First-principles data

rhombohedral antimony in No. 166, (112̄0) surface plane, 10.9 Å slab by DFT (PBE) -> surface energy 0.37 J/m²
Y2Sc3N5 in C2/m, (100) surface, 4.7 Å film by MACE-MPA-0 (machine-learned potential) -> surface energy 2.60 J/m²
RhCo4Ni2 in R3m, (11-20) surface, 3.8 Å film by SevenNet-l3i5 (machine-learned potential) -> surface energy 2.28 J/m²
Re3Ir in I4/mmm, (100) surface, 3.9 Å film by DFT (PBE) (remark: doubtful: it includes the strain energy of another functional's geometry) -> surface energy 3.63 J/m²
rhombohedral bismuth in No. 166, (112̄0) surface plane, 13.7 Å slab by DFT (PBEsol) (remark: doubtful: it includes the strain energy of another functional's geometry) -> surface energy 0.48 J/m²; vs experiment: Bi (phase not stated): mean surface energy 0.5 J/m² (513 K)
ScInGaN3 in P3m1, (11-20) surface, 7.9 Å film by PET-OMat-S+D3(BJ) (machine-learned potential) -> surface energy 2.29 J/m²
cuprite cuprous oxide, (111) surface plane, 7.3 Å slab by DFT (PBEsol) -> surface energy 0.93 J/m²
double perovskite strontium magnesium tungstate in No. 87, (100) surface plane, 8.2 Å slab by CHGNet 0.3.0 (machine-learned potential) -> surface energy 1.15 J/m²
SnMg in No. 59, (100) surface plane, 10.6 Å slab by DFT (PBEsol) (remark: doubtful: it includes the strain energy of another functional's geometry) -> surface energy 0.63 J/m²
AlBN₂ in No. 26, (010) surface plane, 15.0 Å slab by PET-OMAD-S+D3(BJ) (machine-learned potential) -> surface energy 3.25 J/m²
In₃P₂As in No. 119, (100) surface plane, 8.5 Å slab by SevenNet-l3i5 (machine-learned potential) -> surface energy 0.52 J/m²
β-tin nitride in No. 176, (0001) surface plane, 3.4 Å slab by DFT (LDA) (remark: doubtful: it includes the strain energy of another functional's geometry) -> surface energy 1.04 J/m²